First-principles data

According to transition-state theory on r²SCAN+rVV10 with RPBE's prefactor, a single Hf adatom at a close-packed step of fcc Co(100) (remark: this method missed its lab check on barriers; the adatom is metastable, as it's lower once it enters or rearranges the surface) has a rate per path of descending the step by a hop (25 °C) of 0.00013 s⁻¹, a rate per path of descending the step by a hop (100 °C) of 0.22 s⁻¹, a rate per path of descending the step by a hop (250 °C) of 1000 s⁻¹ and a rate per path of descending the step by a hop (400 °C) of 110000 s⁻¹.